compound & space group & system & method & lowest q = 0 optical phonon frequency ν$_{opt}$ (minus sign if imaginary) [cm^-1] \\
\hline
antiperovskite Lu$_{3}$AlC & Pm$\bar{3}$m, cubic & lattice parameters set to Lu$_{3}$TlC values & r2SCAN & 89.28 \\
Li$_{2}$NbO$_{3}$ & Immm, orthorhombic & - & MACE-MPA-0 (machine-learned potential) & 145.8 \\